an antiparallel bilayer of HfSe2 in AbC AcB stacking, under a vertical pressure of 2 GPa, sites lettered from the bottom, anions in capitals by optB86b-vdW (remark: not checked against measurements; sensitive to the choice of valence shells) → interlayer separation measured between the facing planes of atoms 2.889 Å
an antiparallel bilayer of PtSe2 in AbC AcB stacking, under a vertical pressure of 4 GPa, sites lettered from the bottom, anions in capitals by r²SCAN+rVV10 (remark: not checked against measurements) → interlayer separation measured between the facing planes of atoms 2.584 Å, change in electrostatic potential from the bottom vacuum to the top vacuum 131.2 mV, in-plane rigid-layer mode frequency 25.0 cm^-1, rigid-layer breathing mode frequency 42.7 cm^-1, ΔV (electrostatic potential averaged over atomic sites, top layer − bottom layer) 115.3 mV, sheet density of electrons donated by the lower layer to the upper layer -5.88 ×10¹² cm⁻²
2L α-In₂Se₃ (AbBcA/BaCcB, tetrahedral sides outward), under a normal load of 2 GPa, stacking sequence read from the bottom, uppercase = anion by DFT (LDA) (remark: not checked against measurements; a layer's own planes slip at some shifts, so it may keep its form only by symmetry) → interlayer separation measured between the facing planes of atoms 2.552 Å, change in electrostatic potential from the bottom vacuum to the top vacuum 59.8 mV, in-plane rigid-layer mode frequency 19.0 cm^-1, rigid-layer breathing mode frequency 33.4 cm^-1, ΔV (electrostatic potential averaged over atomic sites, top layer − bottom layer) 60.5 mV
antiparallel bilayer of H-MoTe2 in AbA BaB stacking, stacking written from the bottom layer up, anion sites capitalized by optB86b-vdW (remark: not checked against measurements; sensitive to the choice of valence shells) → interlayer separation measured between the facing planes of atoms 3.405 Å
bilayer of PtSSe (S-Pt-Se from the bottom) on H-MoTe2 in AbA BaC stacking, stacking notation starts at the bottom, capitals mark anions, common in-plane lattice imposed on the layers by optB86b-vdW (remark: not checked against measurements; sensitive to the choice of valence shells) → interlayer separation measured between the facing planes of atoms 3.126 Å
van der Waals stack of two oppositely oriented ZrSe₂ monolayers in the AbC AcB arrangement, under a normal load of 4 GPa, stacking sequence read from the bottom, uppercase = anion by r²SCAN+rVV10 (remark: not checked against measurements) → interlayer separation measured between the facing planes of atoms 2.779 Å, change in electrostatic potential from the bottom vacuum to the top vacuum 79.3 mV, in-plane rigid-layer mode frequency 22.1 cm^-1, rigid-layer breathing mode frequency 52.4 cm^-1, ΔV (electrostatic potential averaged over atomic sites, top layer − bottom layer) 62.0 mV, sheet density of electrons donated by the lower layer to the upper layer -1.94 ×10¹² cm⁻²